Q: What does r²SCAN give for Ag2AuSn (I-4m2)?
A: The interband ε2 (3 eV) is 10 and the interband ε2 (5 eV) is 4.2.

Task: estimate the r²SCAN+rVV10 result for NiPSe4 (C2/m).
Answer: interband ε2 (3 eV) 14 and interband ε2 (5 eV) 9.4

Task: estimate the r²SCAN result for VMoP2 (Imm2).
Answer: interband ε2 (0.5 eV) 46, interband ε2 (0.75 eV) 15, interband ε2 (1 eV) 12, interband ε2 (1.25 eV) 14, interband ε2 (1.5 eV) 23 and interband ε2 (2 eV) 23

Q: What does r²SCAN give for HfTi2C (Cmmm)?
A: The interband ε2 (0.5 eV) is 20, the interband ε2 (0.75 eV) is 27, the interband ε2 (1 eV) is 27, the interband ε2 (1.25 eV) is 24, the interband ε2 (1.5 eV) is 24 and the interband ε2 (2 eV) is 18.